First-principles data

ordered Cu<sub>2</sub>Mg<sub>0.125</sub>Zn<sub>0.875</sub>SiS<sub>4</sub> (Cm, #8) | r2SCANh | ρ: 3.95 g cm⁻³ | decomposition energy (negative if stable): 3 meV per atom
nickel germanate (Ni<sub>2</sub>GeO<sub>4</sub>) (Fd-3m, #227) | r²SCAN | ρ: 6.07 g cm⁻³ | decomposition energy (negative if stable): -47 meV per atom | cohesive energy per atom: 5.01 eV atom⁻¹
rubidium hexachloroantimonate(V) (RbSbCl<sub>6</sub>) (C2/c, #15) | r2SCAN+rVV10 | ρ: 3.18 g cm⁻³ | decomposition energy (negative if stable): -84 meV per atom | cohesive energy per atom: 2.78 eV atom⁻¹
KAgSn (Pnma, #62) | r2SCAN+rVV10 | ρ: 5.47 g cm⁻³ | cohesive energy per atom: 2.65 eV atom⁻¹ | DOS(E<sub>F</sub>): 0.185 per eV per atom
AuInF<sub>6</sub> (P-1, #2), nonmagnetic calculation | r²SCAN | ρ: 6.07 g cm⁻³ | cohesive energy per atom: 3.29 eV atom⁻¹
Ba3As2O6 (R-3m), no spin | r²SCAN | ρ: 5.45 g cm⁻³ | cohesive energy per atom: 5.06 eV atom⁻¹
Ni3Cu (Pm-3m) | r²SCAN | ρ: 9.30 g cm⁻³ | decomposition energy (negative if stable): 54 meV per atom | cohesive energy per atom: 4.41 eV atom⁻¹ | DOS(E<sub>F</sub>): 0.83 per eV per atom
Li<sub>2</sub>IrAl (F-43m, #216) | GGA-PBEsol | ρ: 7.44 g cm⁻³ | decomposition energy (negative if stable): 44 meV per atom | DOS(E<sub>F</sub>): 0.28 per eV per atom
NaBiTe<sub>2</sub> (R-3m, #166) | r²SCAN | ρ: 6.14 g cm⁻³ | decomposition energy (negative if stable): -58 meV per atom | cohesive energy per atom: 2.62 eV atom⁻¹
SrFeIrO<sub>6</sub> (P312, #149) | r²SCAN | ρ: 6.07 g cm⁻³ | decomposition energy (negative if stable): 13 meV per atom | cohesive energy per atom: 4.99 eV atom⁻¹
NdIrCl (R-3m, #166) | rev-vdW-DF2 | ρ: 8.08 g cm⁻³ | decomposition energy (negative if stable): 51 meV per atom | DOS(E<sub>F</sub>): 0.34 per eV per atom
TaRe<sub>2</sub>B (Cmcm, #63) | r²SCAN | ρ: 17.93 g cm⁻³ | decomposition energy (negative if stable): 20 meV per atom | cohesive energy per atom: 7.78 eV atom⁻¹ | DOS(E<sub>F</sub>): 0.25 per eV per atom
As16S17 (P1) | r2SCAN+rVV10 | ρ: 3.38 g cm⁻³ | decomposition energy (negative if stable): 27 meV per atom | cohesive energy per atom: 3.21 eV atom⁻¹
Sn<sub>15</sub>MoTe<sub>16</sub> (Im-3m, #229) | r2SCAN+rVV10 | ρ: 6.52 g cm⁻³ | decomposition energy (negative if stable): 59 meV per atom | cohesive energy per atom: 3.29 eV atom⁻¹ | DOS(E<sub>F</sub>): 0.12 per eV per atom
NaInSn<sub>2</sub> (P2<sub>1</sub>2<sub>1</sub>2<sub>1</sub>, #19) | r²SCAN | ρ: 5.20 g cm⁻³ | decomposition energy (negative if stable): 3 meV per atom | cohesive energy per atom: 2.70 eV atom⁻¹
Sr<sub>5</sub>Ga<sub>6</sub>O<sub>14</sub> (Cmc2<sub>1</sub>, #36) | r²SCAN | ρ: 4.86 g cm⁻³ | decomposition energy (negative if stable): 7 meV per atom | cohesive energy per atom: 5.19 eV atom⁻¹
BaV<sub>4</sub>O<sub>9</sub> (P2/c, #13) | r2SCAN+U | ρ: 4.79 g cm⁻³ | decomposition energy (negative if stable): 7 meV per atom
Ba<sub>2</sub>Ni<sub>3</sub>N<sub>2</sub> (Aea2, #41) | r²SCAN | ρ: 5.90 g cm⁻³ | decomposition energy (negative if stable): 18 meV per atom | cohesive energy per atom: 4.44 eV atom⁻¹ | DOS(E<sub>F</sub>): 0.37 per eV per atom
LaPd2Si2 (I4/mmm) | r²SCAN | ρ: 7.40 g cm⁻³ | decomposition energy (negative if stable): -44 meV per atom | cohesive energy per atom: 5.25 eV atom⁻¹ | DOS(E<sub>F</sub>): 0.46 per eV per atom
CeNiPb (F-43m, #216) | r²SCAN | ρ: 9.73 g cm⁻³ | decomposition energy (negative if stable): 3 meV per atom | cohesive energy per atom: 4.32 eV atom⁻¹
CuMgInTe<sub>3</sub> (Cm, #8) | r2SCAN+rVV10 | ρ: 5.22 g cm⁻³ | decomposition energy (negative if stable): 26 meV per atom | cohesive energy per atom: 3.21 eV atom⁻¹
Ca<sub>8</sub>P<sub>5</sub>Se (I-4, #82) | r2SCAN+rVV10 | ρ: 2.79 g cm⁻³ | decomposition energy (negative if stable): 23 meV per atom | cohesive energy per atom: 4.19 eV atom⁻¹ | DOS(E<sub>F</sub>): 0.47 per eV per atom
Rb<sub>2</sub>Te<sub>3</sub> (Pnma, #62) | r2SCAN+rVV10 | ρ: 4.58 g cm⁻³ | decomposition energy (negative if stable): -22 meV per atom | cohesive energy per atom: 2.69 eV atom⁻¹
La<sub>2</sub>SnSe<sub>5</sub> (Pbam, #55) | r2SCAN+rVV10 | ρ: 6.44 g cm⁻³ | decomposition energy (negative if stable): -14 meV per atom | cohesive energy per atom: 4.85 eV atom⁻¹ | DOS(E<sub>F</sub>): 0.05 per eV per atom; vs expt.: La2SnSe5 (tetragonal): density = 6.23 g/cm³
ordered Ba<sub>3.75</sub>Ca<sub>0.25</sub>OF<sub>6</sub> (Cm, #8) | PBE0 | ρ: 4.69 g cm⁻³ | decomposition energy (negative if stable): 37 meV per atom
CoNb<sub>3</sub>Se<sub>8</sub> (P-6m2, #187) | r2SCAN+rVV10 | ρ: 6.32 g cm⁻³ | decomposition energy (negative if stable): 63 meV per atom | cohesive energy per atom: 4.69 eV atom⁻¹ | DOS(E<sub>F</sub>): 0.47 per eV per atom
full-Heusler Fe<sub>2</sub>MnGe | r²SCAN | ρ: 8.18 g cm⁻³ | decomposition energy (negative if stable): 132 meV per atom | cohesive energy per atom: 4.10 eV atom⁻¹ | DOS(E<sub>F</sub>): 0.58 per eV per atom
Sc<sub>2</sub>ZrCo (Pnma, #62) | GGA-PBEsol | ρ: 5.13 g cm⁻³ | decomposition energy (negative if stable): 16 meV per atom | DOS(E<sub>F</sub>): 1.17 per eV per atom
Y<sub>3</sub>Te<sub>2</sub> (R-3m, #166) | r²SCAN | ρ: 5.57 g cm⁻³ | decomposition energy (negative if stable): 61 meV per atom | cohesive energy per atom: 4.57 eV atom⁻¹ | DOS(E<sub>F</sub>): 0.66 per eV per atom
Ba<sub>3</sub>Mo<sub>2</sub>O<sub>9</sub> (R-3c, #167) | r²SCAN | ρ: 6.02 g cm⁻³ | decomposition energy (negative if stable): 8 meV per atom | cohesive energy per atom: 5.86 eV atom⁻¹
Ca<sub>11</sub>Zn(O<sub>2</sub>)<sub>6</sub>F<sub>12</sub> (P1, #1) | r²SCAN | ρ: 3.32 g cm⁻³ | decomposition energy (negative if stable): 60 meV per atom | cohesive energy per atom: 4.97 eV atom⁻¹
MAX-phase chromium aluminum carbide | GGA-PBEsol | ρ: 5.51 g cm⁻³ | decomposition energy (negative if stable): -49 meV per atom | DOS(E<sub>F</sub>): 0.73 per eV per atom; vs expt.: density = 5.1 g/cm³